Computed values

Within r²SCAN+U, Li3Co2O5 [C2] is found to have a formation energy of -1.66 eV/atom.

Within hybrid DFT (HSE06), trigonal magnesium cadmium arsenide (Mg2CdAs2) [P3m1, no. 156] is found to have a net magnetization of 0.00 μ_B/atom.

Within DFT (r2SCAN), triclinic lanthanum bismuth iridium oxide (LaBiIrO6) [P-1, no. 2] is found to have an E_compound − E_competing phases of 20 meV atom⁻¹.

Within r²SCAN+rVV10, trigonal lanthanum osmium iodide (La2Os2I) [P-3m1, no. 164] is found to have a ρ of 8.64 g/cc, an E_compound − E_competing phases of 112 meV atom⁻¹, an E_coh of 5.97 eV/atom and a N(EF) of 0.62 per eV per atom.

trigonal Lu7P3S6 [P-31m, no. 162] was studied in DFT (r2SCAN), where its mean atomic volume equals 22.9 Å^3/atom.

trigonal WBS [P-3m1, no. 164] was studied in r²SCAN+rVV10, where its ρ equals 9.41 g/cc, its E_coh equals 6.38 eV/atom and its N(EF) equals 0.202 per eV per atom.

monoclinic lithium nickel aluminum oxide (LiNi2AlO6) [C2/m, no. 12] was studied in DFT (r2SCAN), where its incompressibility equals 83 GPa.

TmNi2B2C [I4/mmm] was studied in DFT (PBE), where its formation energy equals -0.52 eV/atom.

tetragonal cesium iron fluoride (CsFe2F7) [P4/mmm, no. 123] was studied in r²SCAN+U, where its maximum atomic magnetic moment μ_max equals 4.03 μ_B, its magnetization equals 0.00 T and its magnetic energy difference ΔE = E_other − EFM (lowest-energy other order) equals -135 meV per magnetic atom.

Within DFT (r2SCAN), orthorhombic manganese cobalt boride (MnCoB2) [Pmn21, no. 31] is found to have a formation energy of -0.34 eV/atom.

Within r²SCAN+U, tetragonal MoBO4 [I41/amd, no. 141] is found to have a rigidity modulus of 134 GPa and a Young's modulus of 342 GPa.

monoclinic silver copper chloride (AgCuCl2) [P2/m, no. 10] was studied in r²SCAN+rVV10, where its net magnetization equals 0.00 μ_B/atom.

Within DFT (PBE), monoclinic rubidium lithium beryllium oxide (Rb2Li8Be2O7) [Cm, no. 8] is found to have a ρ of 2.71 g/cc, an E_compound − E_competing phases of 68 meV atom⁻¹ and an E_coh of 4.16 eV/atom.

monoclinic zinc nickel iron oxide (ZnNi3Fe2O8) [Cm, no. 8] (temperature: 800) was studied in PET-OMat, by classical dynamics at 300 K, where its linear thermal expansion coefficient at 300 K from molecular dynamics with a universal interatomic potential equals 10.2 ppm/K.

Within DFT (r2SCAN), cubic lithium manganese germanide (LiMnGe) [F-43m, no. 216] is found to have a formation energy of -0.18 eV/atom.

monoclinic strontium calcium cobalt nitride (SrCaCoN2) [C2/m, no. 12] was studied in DFT (r2SCAN), where its maximum atomic magnetic moment μ_max equals 1.63 μ_B, its magnetization equals 0.00 T and its magnetic energy difference ΔE = E_other − EFM (lowest-energy other order) equals -177 meV per magnetic atom.